Computed values

Crystal; System; Functional; r(Ga–Cl) for the bond made in the reaction [angstrom]; Mayer bond index of the Ga-Cl bond that the reaction creates
the product complex of the gas-phase ligand exchange HfCl4 + Ga(CH3)3 → Hf(CH3)Cl3 + Ga(CH3)2Cl; singlet; ωB97X-D3(BJ); 2.37; 0.50